Calculated properties

| formula | symmetry | case | functional | effective mass of electrons [m_0] |
|---|---|---|---|---|
| rhombohedral PbCs4Cl6 | #167 | under biaxial strain of -2.4% in the (11-20) plane, other dimensions fixed | GGA-PBE | 1.13 |